We ran DFT (PBEsol) on wurtzite Al0.75Sc0.25N with 8.33% La on the cation sublattice ((0001) film at -3% biaxial strain, one quasi-random Al32Sc12La4N48 cell) (remark: the same calculation in r2SCAN+rVV10 missed its lab check) and found that its ε∞ (E ⊥ c) is 5.80 and its ε∞,∥ is 5.96.
When Zn/Sn co-substituted wurtzite GaN with cation-site fractions of 16.7% Zn and 16.7% Sn (stress-free, one quasi-random Ga32Zn8Sn8N48 cell) is calculated with r2SCAN+rVV10 (remark: this method missed its lab check), the ε∞ (E ⊥ c) is 6.24 and the ε∞,∥ is 6.45.
When Sr/Ge co-substituted wurtzite GaN with cation-site fractions of 16.7% Sr and 16.7% Ge (stress-free, one quasi-random Ga32Sr8Ge8N48 cell) is calculated with r2SCAN+rVV10 (remark: this method missed its lab check), the ε∞ (E ⊥ c) is 5.93 and the ε∞,∥ is 6.01.
We ran DFT (r2SCAN) on wurtzite GaN with Ca on 25% of the cation sites and Ti on 25% of the cation sites (stress-free, one quasi-random Ga24Ca12Ti12N48 cell) (remark: the same calculation in r2SCAN+rVV10 missed its lab check) and found that its ε∞ (E ⊥ c) is 6.07 and its ε∞,∥ is 6.12.
When Ca/V co-substituted wurtzite AlN with cation-site fractions of 8.33% Ca and 4.17% V (stress-free, one quasi-random Al42Ca4V2N48 cell) is calculated with DFT (r2SCAN) (remark: the same calculation in r2SCAN+rVV10 missed its lab check), the ε∞ (E ⊥ c) is 4.61 and the ε∞,∥ is 4.83.
When wurtzite ZnO with 33.3% Mg on the cation sublattice ((0001) film at -1% biaxial strain, one quasi-random Zn32Mg16O48 cell) is calculated with DFT (LDA) (remark: the same calculation in r2SCAN+rVV10 missed its lab check), the ε∞ (E ⊥ c) is 3.99 and the ε∞,∥ is 4.09.
When wurtzite AlN with Ca on 8.33% of the cation sites and Hf on 8.33% of the cation sites ((0001) film at -1% biaxial strain, one quasi-random Al40Ca4Hf4N48 cell) is calculated with r2SCAN+rVV10 (remark: this method missed its lab check), the ε∞ (E ⊥ c) is 4.59 and the ε∞,∥ is 4.82.
We ran DFT (PBEsol) on wurtzite Al0.75Sc0.25N with Mg on 4.17% of the cation sites and Hf on 4.17% of the cation sites (stress-free, one quasi-random Al32Sc12Hf2Mg2N48 cell) (remark: the same calculation in r2SCAN+rVV10 missed its lab check) and found that its ε∞ (E ⊥ c) is 5.34 and its ε∞,∥ is 5.66.
We ran r2SCAN+rVV10 on wurtzite AlN with 33.3% Gd on the cation sublattice ((0001) film at +2% biaxial strain, one quasi-random Al32Gd16N48 cell) (remark: this method missed its lab check) and found that its ε∞ (E ⊥ c) is 5.44 and its ε∞,∥ is 5.49.
We ran r2SCAN+rVV10 on wurtzite AlN with 4.17% B on the cation sublattice ((0001) film at -3% biaxial strain, one quasi-random Al46B2N48 cell) (remark: this method missed its lab check) and found that its ε∞ (E ⊥ c) is 4.16 and its ε∞,∥ is 4.43.
We ran DFT (PBEsol) on Zn/Ti co-substituted wurtzite AlN with cation-site fractions of 8.33% Zn and 8.33% Ti ((0001) film at +2% biaxial strain, one quasi-random Al40Zn4Ti4N48 cell) (remark: the same calculation in r2SCAN+rVV10 missed its lab check) and found that its ε∞ (E ⊥ c) is 5.18 and its ε∞,∥ is 5.65.
We ran hybrid DFT (HSE06) on Be/Hf co-substituted wurtzite AlN with cation-site fractions of 8.33% Be and 8.33% Hf (stress-free, one quasi-random Al40Be4Hf4N48 cell) (remark: the same calculation in r2SCAN+rVV10 missed its lab check) and found that its ε∞ (E ⊥ c) is 4.42 and its ε∞,∥ is 4.66.